DFT results

Calculations on Cl on C's site next to interstitial H in 4H-SiC (P63mc) (4H polytype, charge -1, spin 1/2, on the hexagonal site of C, about C1 symmetry, nucleus: C with 4 Si at 1.84 to 1.89 Å, 1.84 Å from the atom with the most spin) with HSE06 yield an isotropic ¹³C hyperfine coupling a of 21.9 MHz, an axial ¹³C hyperfine coupling b (A∥ = a + 2b) of 2.75 MHz, a net spin on the atom (in its Voronoi cell) of 0.033 electrons, a net s spin on the atom (in its PAW sphere) of 0.003 electrons and a net p spin on the atom (in its PAW sphere) of 0.009 electrons.